We ran PBEsol on a (001) slab of AlSc₂N₃ in No. 139 (13.1-Å-thick slab) and found that its ionisation energy is 2.9 eV.
When a Si_N center (site 2 of 3) in YSc₄N₅ in No. 166 (1 out of 15) is calculated with PBE, the lattice parameter a is 3.301 Å, the cell parameter along the c axis is 40.22 Å, the ⟨d⟩ from the doped site to its 6 NNs is 2.518 Å and the change in average atomic volume is 4.454 %.
When bcc strontium is calculated with PBE, the lattice parameter a is 4.756 Å, the density is 2.704 g/cm³, the mean nearest-neighbor separation is 4.119 Å and the mean Sr–neighbor distance (8 nearest neighbors) is 4.119 Å. Experimentally, it has a = 4.85 Å (γ, bcc, high-temperature phase, stable above 813 K) and a density of 2.52 g/cm³ (γ, bcc, high-temperature phase, actual measurement temperature unclear).
We ran HSE06@PBE on a (110) slab of BTaO₄ in No. 141 (8.8-Å-thick slab) and found that its theoretical energy band gap is 5.3 eV.